Computed values

Q: What does r2SCAN+rVV10 give for C24H12Br2O6 (#2)?
A: The hole mass (at 20° from c) is 2.4 m_e, the hole mass (at 22° from the normal to the bc plane) is 12 m_e and the hole mass (at 14° from b) is 17 m_e.

Task: estimate the r2SCAN+U result for TiV3O8 (Cc).
Answer: hole mass (along c) 1.7 m_e and hole mass (along b) 2.2 m_e

Task: estimate the r²SCAN result for HeSiO2 (R-3c).
Answer: hole mass (in the ab plane) 2.6 m_e and hole mass (along c) 1.2 m_e

Q: What does r2SCAN+rVV10 give for FrH4I3 (#12)?
A: The hole mass (at 18° from [101]) is 0.66 m_e, the hole mass (along b) is 2.2 m_e and the hole mass (at 25° from c) is 12 m_e.